Computed values

We ran rSCAN on InAl3P4 [P-4m2] and found that its harmonic mean of the directional hole effective masses is 0.339 m0.

When BaCu2Se2 [I4/mmm] (-1.5% biaxial strain in the (001) plane, other dimensions held) is calculated with r2SCAN+SOC, the harmonic mean of the directional hole effective masses is 0.327 m0.

When cubic Tl2NaRhF6 [Fm-3m] is calculated with PBEsol (remark: doubtful), the harmonic mean of the directional hole effective masses is 7.816 m0.

When orthorhombic InAlPAs [Pmm2] ((001) biaxial strain, ε = -1.5%) is calculated with PBEsol, the harmonic mean of the directional hole effective masses is 0.179 m0, the isotropic shear modulus μ (Hill approximation) is 34.87 GPa, the E_Hill is 90.50 GPa, the strain energy is 3.477 meV per atom and the direction-averaged in-plane stress σip (positive for tension) is -1.534 GPa.

When trigonal ScAl2N3 [P3m1] (under uniaxial strain of +2% in the [0001] direction) is calculated with GLLB-SC, the harmonic mean of the directional hole effective masses is 1.024 m0.

We ran AM05 on rock salt magnesium selenide [Fm-3m] and found that its harmonic mean of the directional hole effective masses is 0.349 m0.

When defect chalcopyrite ZnGa2Te4 [I-4] is calculated with PBEsol, the harmonic mean of the directional hole effective masses is 0.190 m0, the isotropic shear modulus μ (Hill approximation) is 21.56 GPa, the E_Hill is 53.61 GPa, the elastic stiffness coefficient c11 is 52.59 GPa and the elastic stiffness coefficient c12 is 24.02 GPa.

When spinel zinc silicate is calculated with r2SCAN, the harmonic mean of the directional hole effective masses is 1.137 m0.

When half-Heusler TiCoAs is calculated with WC (remark: doubtful), the harmonic mean of the directional hole effective masses is 1.339 m0.

When rhombohedral InAlO3 [R3m] ((0001) biaxial strain, ε = -2.4%) is calculated with PBE (remark: doubtful), the harmonic mean of the directional hole effective masses is 1.428 m0.

We ran PBE on monoclinic TlBiTeSe [C2/m] and found that its harmonic mean of the directional hole effective masses is 0.179 m0 and its alloy formation enthalpy from the R-3m parent compounds TlBiSe2 and TlBiTe2 is 7.419 meV per atom.

When rhombohedral NaInO2 (sodium indate) [R-3m] (under uniaxial strain of -1.5% in the [0001] direction) is calculated with GLLB-SC (remark: doubtful), the harmonic mean of the directional hole effective masses is 1.870 m0.